Calculated properties

1. CoNi₅ in P4/mmm, tetragonal, (110) face, film 6.9 angstroms in thickness: HSE12 (remark: doubtful: the run may have ended in a false, metastable or unconverged electronic or spin state) work function 4.1 eV
2. TiNbGaC in P6₃mc, hexagonal, neutral titanium antisite on the niobium site, 32-atom supercell: r2SCAN avg. 1NN radial relaxation around the defect (+ outward, − inward) -0.024 Å, largest host-atom relaxation distance 0.051 Å
3. Ni₂AuSn₄ in R3̄m, rhombohedral, palladium substitutional on gold, substitution level 1/4: r2SCAN+rVV10+SOC (remark: doubtful: it includes the strain energy of another functional's geometry) substitution energy E_sub -0.6 eV
4. KCuSi2 in P4/mmm: v2-sregTM harmonic average of the effective mass of holes over crystal directions 0.642 m0
5. V₃Cr₃Mn₂ in Pmmm, orthorhombic: HSE06 density of states within about 0.4 eV of the Fermi energy 0.417 states/eV per atom
6. CoAg in P3̄m1, trigonal, (101̄0) face, film 7.0 angstroms in thickness: r2SCAN+rVV10 total magnetic moment per atom 1.0 Bohr magnetons per atom
7. In4GaAl3P8 in Cm, Tl substituting for Al (site 2 of 2), 1 in 6: LDA (remark: doubtful: it includes the strain energy of another functional's geometry) substitution energy E_sub 1.7 eV
8. AgCu₂PS₄ in Pmn2₁, orthorhombic, palladium substitutional on copper, doped with 12.5% palladium: PBEsol (remark: doubtful) total magnetization of the cell 0.447 μ_B, maximum site-projected spin moment 0.147 μ_B
9. Ca₃PdZn₈ in C2/m, monoclinic: r2SCAN+D3(BJ)-ATM density of states within about 0.4 eV of the Fermi energy 0.391 states/eV per atom
10. Mo₂RuTe₄ in P1̄, triclinic, (010) face, film 13.9 angstroms in thickness: LAK conduction band minimum below the vacuum level 4.3 eV
11. Cu₃ZnAl₂ in Imma, orthorhombic, neutral zinc antisite on the copper site (14-fold site), 24 atoms per supercell, pure elements as reference: SOGGA (remark: doubtful: it includes the strain energy of another functional's geometry) formation energy E_f 0.8 eV
12. Mg₆Ir₂Rh, film with its surfaces parallel to the (0001) planes, about 8 Å thick, orientation given in the ordered crystal's axes, with indium in place of the outermost magnesium: LDA density of states within about 0.2 eV of the Fermi energy 0.278 states/eV per atom